Computed values

Q: What does DFT (r2SCAN) give for LaYCo2Si2 [P4mm] (remark: metallic, and in good metals electrons carry most of the heat)?
A: The bulk modulus divided by modulus of rigidity is 1.58, the longitudinal wave velocity is 4.68 km s⁻¹, the transverse wave speed cT is 2.74 km s⁻¹, the average elastic wave velocity vm is 3.04 km s⁻¹, the θ_Debye is 340 K and the κ_min is 0.80 W m⁻¹ K⁻¹.

Task: estimate the DFT (r2SCAN) result for hexagonal Ca₂Pd₆P₃ [P6̄2m, No. 189].
Answer: interband contribution to ε2 at 3 eV 12 and interband contribution to ε2 at 5 eV 4.6

Q: What does r2SCAN+rVV10 give for Ca3PI3 [I4132]?
A: The ΔE_hull is 0.0 meV/atom, the cohesion energy is 3.84 eV atom⁻¹, the D_calc is 3.83 g/cc and the formation enthalpy with spin-orbit coupling is -1.745 eV atom⁻¹.

Q: What does DFT (r2SCAN) give for HfZrPd2Cu2In2 [P-4m2]?
A: The free-carrier plasma frequency is 4.02 eV, the √⟨v_F²⟩ is 5.44 ×10⁵ m/s, the resistivity–mean free path product (ρλ) is 17.3 ×10⁻¹⁶ Ω m², the min. plasma freq. is 3.95 eV, the highest plasma frequency ωp in any direction is 4.05 eV and the ρλ product along the best axis is 17.1 ×10⁻¹⁶ Ω m².